Computed values

compound & symmetry & case & functional & effective mass of electrons [m_e] \\
\hline
Al5NP2As2 & R3m & - & DFT-r2SCAN & 0.20 \\
otavite (cadmium carbonate) & - & +3% equibiaxial strain in (0001) & rVV10 & 0.50 \\
titanium orthosilicate & #150 & - & DFT (LDA) & 3.27 \\
Pb$_{2}$TiHfO$_{6}$ & #99 & - & vdW-DF-C09 & 0.77 \\